Relaxed structures from a DFT study of Sc on Hf's site next to Ta on Hf's site in HfO2 (Pca21)

They can include metastable forms, forms that only their symmetry keeps from distorting, and reference structures, such as a clean host or a free molecule. Many lattices were held, and may come from another functional. Learned potentials proposed many of the starting structures, and made any amorphous part.

A supercell with the defect (46 Hf, 96 O, 1 Sc and 1 Ta atoms, charge +1, net moment 1 μB), relaxed in HSE06:
144
Lattice="-5.2461 -10.0602 5.0588 -5.2461 5.0301 -10.1176 5.2461 -5.0301 -10.1176" pbc="T T T"
Hf -0.178 -1.166 -17.695
O -1.43 -4.853 -16.44
O -1.4 0.201 -16.424
O -0.714 -2.173 -15.894
Hf -2.464 -6.227 -15.171
Hf 0.163 -3.857 -15.166
Hf -2.444 -1.172 -15.164
Sc -5.03 -9.021 -15.149
O -3.876 -5.259 -13.884
O -1.233 -4.841 -13.912
O -3.835 -0.188 -13.912
O -1.21 0.18 -13.908
O -1.927 -7.206 -13.364
O -4.536 -2.864 -13.373
O 0.714 -2.86 -13.357
O -1.917 -2.176 -13.358
O -4.572 -7.78 -13.262
Hf 2.46 -3.873 -12.659
Hf -2.783 -8.884 -12.617
Ta -5.428 -6.216 -12.641
Hf -0.18 -6.197 -12.644
Hf -2.801 -3.86 -12.647
Hf -0.174 -1.176 -12.639
Hf -2.795 1.176 -12.638
O -4.038 -10.243 -11.363
O -1.415 -9.865 -11.383
O -4.099 -5.255 -11.418
O 1.206 -5.184 -11.386
O -1.436 -4.853 -11.382
O 3.836 -4.856 -11.402
O -4.031 -0.202 -11.383
O -1.411 0.18 -11.38
O -5.919 -7.169 -10.903
O -3.313 -7.905 -10.799
O -0.703 -7.191 -10.836
O -3.326 -2.888 -10.835
O 2.014 -2.839 -10.826
O -5.965 -2.18 -10.85
O -0.683 -2.178 -10.834
O -3.316 2.151 -10.823
Hf -2.463 -11.231 -10.109
Hf -5.072 -8.883 -10.102
Hf 0.185 -8.863 -10.122
Hf -2.447 -6.215 -10.099
Hf 2.811 -6.186 -10.11
Hf -5.085 -3.851 -10.109
Hf 0.174 -3.86 -10.101
Hf -2.451 -1.18 -10.112
Hf -5.065 1.174 -10.112
O -1.217 -9.85 -8.862
O -3.837 -5.211 -8.872
O 1.406 -5.213 -8.854
O -6.469 -4.844 -8.867
O -1.201 -4.836 -8.858
O -3.835 -0.192 -8.853
O -6.461 0.187 -8.854
O -1.211 0.18 -8.855
O -3.839 -10.241 -8.838
O 4.012 -4.842 -8.826
O -1.905 -12.218 -8.28
O -4.538 -7.879 -8.304
O 0.707 -7.89 -8.3
O -7.148 -7.214 -8.345
O -1.915 -7.189 -8.299
O 3.328 -7.203 -8.301
O -4.544 -2.858 -8.312
O 0.75 -2.828 -8.334
O -7.168 -2.172 -8.309
O -1.907 -2.179 -8.311
O -4.54 2.18 -8.308
Hf -0.157 -11.191 -7.661
Hf -2.803 -8.872 -7.573
Hf 2.457 -8.876 -7.579
Hf -5.429 -6.19 -7.589
Hf -0.165 -6.198 -7.583
Hf -2.8 -3.855 -7.586
Hf 2.464 -3.866 -7.583
Hf -8.069 -3.848 -7.56
Hf -5.428 -1.176 -7.578
Hf -0.182 -1.174 -7.574
Hf -2.805 1.178 -7.584
O 1.171 -10.27 -6.31
O -4.045 -10.241 -6.303
O -1.422 -9.898 -6.306
O -9.229 -5.281 -6.334
O -4.028 -5.219 -6.333
O 1.229 -5.214 -6.327
O -6.648 -4.828 -6.325
O -1.402 -4.838 -6.33
O -4.047 -0.18 -6.322
O -1.417 0.189 -6.327
O -0.738 -12.285 -5.795
O -3.332 -7.891 -5.771
O 1.918 -7.906 -5.763
O -5.964 -7.191 -5.79
O -0.708 -7.205 -5.79
O -3.338 -2.856 -5.787
O 1.929 -2.856 -5.778
O -8.629 -2.843 -5.777
O -5.972 -2.178 -5.773
O -0.706 -2.172 -5.784
O -3.332 2.171 -5.767
Hf 0.176 -8.87 -5.055
Hf -7.704 -6.195 -5.052
Hf -2.45 -6.194 -5.062
Hf -5.075 -3.859 -5.054
Hf -2.456 -1.176 -5.056
Hf -2.517 -11.172 -5.02
Hf -5.096 -8.863 -5.049
Hf 0.18 -3.851 -5.049
O -3.829 -10.209 -3.777
O -1.152 -9.942 -3.776
O -9.076 -5.193 -3.757
O -3.833 -5.216 -3.796
O -6.461 -4.841 -3.793
O -1.211 -4.849 -3.8
O -3.848 -0.197 -3.798
O -1.224 0.195 -3.801
O -1.902 -7.223 -3.274
O -1.913 -2.172 -3.259
O -1.886 -12.175 -3.182
O -4.55 -7.876 -3.24
O -7.163 -7.2 -3.241
O -4.546 -2.857 -3.244
O 0.712 -2.858 -3.244
Hf -2.814 -8.849 -2.495
Hf -5.426 -6.192 -2.519
Hf -0.169 -6.199 -2.529
Hf -2.796 -3.849 -2.525
Hf -0.171 -1.168 -2.517
O -4.041 -10.241 -1.26
O -1.409 -9.891 -1.293
O -4.031 -5.207 -1.261
O -1.406 -4.844 -1.27
O -3.335 -7.882 -0.723
O -5.957 -7.183 -0.7
O -3.327 -2.843 -0.722
O -0.702 -2.17 -0.712
Hf -2.469 -11.221 0.004
Hf -5.088 -8.883 0.006
Hf -2.442 -6.196 0.008
O -3.846 -10.234 1.26
O -3.84 -5.211 1.265
O -4.545 -7.871 1.795
